Calculated properties

r²SCAN gives HfWO4 [Cmmm, No. 65] a calculated energy gap of 0.00 eV. HSE06@PBE predicts that WMo3Se4S2Te2 [Pm] has a calculated energy gap of 1.20 eV.